Calculated properties

Crystal  Case  Theory  Remark  Mean Born effective charge Z*aa of Mg [e]  Mean Born charge of magnesium in the b direction [e]  Average dynamical effective charge of magnesium in the c direction [e]  Mean Born effective charge Z*aa of Sc [e]  Mean Born charge of scandium in the b direction [e]  Average dynamical effective charge of scandium in the c direction [e]
rock-salt MgO with 2 Sc for Mg and 2 N for O in 16 formula units  lowest arrangement found, stress-free, space group Fmmm, pseudocubic axes a ≤ b ≤ c  PBEsol on r²SCAN+rVV10 geometries  not checked against measurements  2.02  2.01  2.01  3.04  3.42  3.42